Calculated properties

GGA-PBEsol predicts that GeHf3O8 (space group Immm) has a calculated minimum direct band gap of 2.170 eV.